| formula | system | theory | remark | segregation energy from the film's middle (negative if favorable) [eV per Sc] |
|---|---|---|---|---|
| unsupported (101) nanosheet comprising 6 cationic layers of t-HfO₂ (P42/nmc) | indexed on a 3.6 × 3.6 × 5.2 Å cell, bare, doped with 2 Sc for Hf and 1 O vacancy per 45 Å² cell, dopants in the second cation layer | r2SCAN on r2SCAN+rVV10 geometries | the same calculation in r2SCAN+rVV10 missed its lab check; the doped film is only metastable; includes the doped film's leaving its phase with the dopants in the middle | 0.125 |